DFT results

Crystal & Symmetry & Method & me* [mₑ] \\
\hline
KLiSnCl6 & P-31c & r²SCAN+rVV10 & 1.90 \\
C₁₉H₁₂INO & No. 4 & r²SCAN+rVV10 & 7.50 \\
HoNaFr₂Br₆ & No. 225 & r²SCAN+rVV10 & 1.60 \\
PdAgLiF₅ & No. 15 & r²SCAN & 11.00 \\
NpPO₄Cl & No. 12 & r²SCAN & 23.00 \\
SnScNaCl₆ & No. 163 & r²SCAN+rVV10 & 1.50 \\
SrZnC₂O₆ & No. 148 & r²SCAN & 0.95 \\
Mn6O7F5 & C2 & r²SCAN+U & 3.30 \\
BaRu(BO3)2 & R-3c & r²SCAN & 4.90 \\
TlNpH2Cl8 & P-1 & r²SCAN+rVV10 & 9.00 \\
Pd₂LiO₄ & No. 74 & r²SCAN & 0.94 \\
Ca3Be6(B3O10)(BO3)2F & P63/m & r²SCAN & 3.80 \\